compound & space group & case & theory & result & experiment \\
\hline
pyrite-type manganese ditelluride & - & - & SCAN & cell parameter a 6.883 Å & a = 6.954 Å (pyrite) \\
Pb7O4(BO3)Br3 & C2/c & on the r2SCAN structure & PBE0 & theoretical smallest direct band-gap energy E_g,dir 3.54 eV & - \\